DFT results

NbTaGe (#69), in the TaNbSi lattice / SevenNet-l3i5 (machine-learned potential) / softest optical mode frequency at q = 0 (negative if unstable): 94.65 cm^-1
BiSF (#186) / r2SCAN+D3(BJ)-ATM / softest optical mode frequency at q = 0 (negative if unstable): 29.31 cm^-1 / average high-frequency dielectric constant: 6.669 / static refractive index n(0) averaged over directions: 2.582 / linear birefringence (e-ray index minus o-ray index): -0.025
Sn3Ni2Cu4Sb3 (#155) / PBEsol / softest optical mode frequency at q = 0 (negative if unstable): 78.31 cm^-1
B2 MnPd (Pm-3m), -1% biaxial strain in the (110) plane / PBEsol (remark: not the ground state) / softest optical mode frequency at q = 0 (negative if unstable): 206.2 cm^-1
Ru3TaGe2 (#123), under uniaxial strain of -1.6% in the [001] direction / PET-OMat-S (machine-learned potential) / softest optical mode frequency at q = 0 (negative if unstable): 59.74 cm^-1
Al3InSb2P2 (#156), under uniaxial strain of +0.5% in the [1-100] direction / HSE06 / softest optical mode frequency at q = 0 (negative if unstable): 43.09 cm^-1
PtCaSe6 (#2), in the BaPtSe6 lattice / r2SCAN / softest optical mode frequency at q = 0 (negative if unstable): -60.88 cm^-1
RbTlO2 (R3m) / PBEsol / softest optical mode frequency at q = 0 (negative if unstable): 65.64 cm^-1
CuSnBi (F-43m), at 1.5 GPa / GAM / softest optical mode frequency at q = 0 (negative if unstable): 81.93 cm^-1
spinel Mg2GeO4, -2% biaxial strain parallel to (001) / r2SCAN / softest optical mode frequency at q = 0 (negative if unstable): 210.4 cm^-1 / average high-frequency dielectric constant: 3.152 / static refractive index n(0) averaged over directions: 1.775 / linear birefringence (e-ray index minus o-ray index): 0.019; vs measured: unstrained Mg2GeO4 (spinel, Fd-3m): refractive index 1.768 (at 589 nm)
SnZr2S3Se3 (#156) / rVV10 / softest optical mode frequency at q = 0 (negative if unstable): 22.83 cm^-1
Rb2KTlCl4 (P2/m) / HSE06 / softest optical mode frequency at q = 0 (negative if unstable): 34.28 cm^-1
Mg3ZnO4 (C2/m), at 4.5 GPa / PBEsol / softest optical mode frequency at q = 0 (negative if unstable): 161.5 cm^-1 / orientation-averaged phonon thermal conductivity at 300 K: 16.80 W/mK / mean phonon thermal conductivity κ_ph at 300 K, excluding phonon-isotope scattering: 17.61 W/mK
Zn2Al2Se5 (P-3m1) / r2SCAN+D3(BJ) / softest optical mode frequency at q = 0 (negative if unstable): -61.59 cm^-1
PtRhIrTi (#47), under uniaxial strain of +3% in the [100] direction / HSE06 / softest optical mode frequency at q = 0 (negative if unstable): 125.7 cm^-1
AgFeCa2O6 (#148) / CHGNet 0.3.0 (machine-learned potential) / softest optical mode frequency at q = 0 (negative if unstable): 26.33 cm^-1